In3Al2As3Sb2 in Imm2; r2SCAN+D3(BJ); onset of strong absorption (10 per μm): 1.960 eV; reflectance at 589 nm: 36.99 %; refractive index at 589 nm: 4.000; extinction coefficient at 589 nm: 0.625; refractive index at 193 nm: 1.096; extinction coefficient at 193 nm: 2.321
Pd3Zn in P6_3/mmc, on the lattice of MnPd3; DFT (PBEsol); density of states within about 0.2 eV of the Fermi level: 1.089 states/eV per atom
InSc4N5 in I4/m; MACE-MPA-0 (machine-learned potential); bulk modulus: 184 GPa
AlZnNi4Zr2 in P-3m1; hybrid DFT (HSE06) (remark: without LO-TO splitting); top optical phonon: 348 cm-1